Computed values

FeCo2NiPd [P1] / r²SCAN (remark: doubtful: it includes the strain energy of another functional's geometry) / E_rel (reference: P-1 ordering, 80% unlike pairs): 9.291 meV per atom